Simulation summary

According to transition-state theory on rev-vdW-DF2//r²SCAN+rVV10, the etch step (*O)2Si(OH)2 + FNO(g) → (*O)2SiF(OH) + OH(NO)(g) (FNO replacing OH) on α-quartz SiO2(0001) with 9.7 OH per nm², all in geminal Si(OH)2 pairs (surface unit cell of 1.44 nm²) (remark: r2SCAN+rVV10 missed its lab check on barriers; a lower path may exist) has a log10 of the rate in s⁻¹ at which a free site reacts over the barrier with the gas at 1 Torr, 25 °C of -6.4, a log10 of the rate in s⁻¹ at which a free site reacts over the barrier with the gas at 1 Torr, 250 °C of -3.5, a log10 of the rate in s⁻¹ at which a free site reacts over the barrier with the gas at 1 Torr, 600 °C of -1.7, a log10 k_ads→TS (s⁻¹) at 25 °C, adsorbed state as reactant of 0.8 and a log10 k_ads→TS (s⁻¹) at 250 °C, adsorbed state as reactant of 4.9. At the transition-state theory on r²SCAN+rVV10 level, the etch step Cl2(g) → Cl (on a further H) + Cl (on the site's own Si and its neighbour Si), with the surface's Si-Si (the named bond) and Si-H parted, which frees HCl (the first reaction of Cl2 near the Si-Si chain bond of (*Si)(*SiH)SiCl2; once the site has reacted with 1 HCl) on H/Si(110) at a coverage of one H on every top-layer Si atom (1.25 nm² supercell) (remark: this method missed its lab check on barriers; another bond may react more easily) shows a log base 10 of the number of barrier crossings per second per open site from the gas at 25 °C and 1 Torr of -0.8, a log base 10 of the number of barrier crossings per second per open site from the gas at 250 °C and 1 Torr of 0.7, a log base 10 of the number of barrier crossings per second per open site from the gas at 600 °C and 1 Torr of 1.6, a log10 of the elementary-step rate constant in s⁻¹ from the adsorbed state at T = 25 °C of 5.2, a log10 of the elementary-step rate constant in s⁻¹ from the adsorbed state at T = 250 °C of 8.2 and a log10 of the elementary-step rate constant in s⁻¹ from the adsorbed state at T = 600 °C of 9.8.